{"compound": "Cs2Ag2Cd2Te3Se", "space_group": "C2", "method": "r2SCAN+D3(BJ)-ATM", "static k value": 12}
{"compound": "ordered In0.5Ga0.5P0.5As0.5", "space_group": "R3m", "method": "DFT (PBEsol)", "lowest Γ-point phonon frequency excluding acoustic modes (imaginary reported as negative) [cm⁻¹]": 40.77}
{"compound": "CaTiNiAs2", "space_group": "I-4m2", "method": "DFT (PBEsol)", "calculated E_gap [eV]": 0.0}
{"compound": "ZrNbSb", "space_group": "I4/mmm", "system": "+1% biaxial strain in the (100) plane", "method": "DFT (PBEsol)", "remark": "without LO-TO splitting", "highest Γ-point phonon frequency [cm⁻¹]": 243}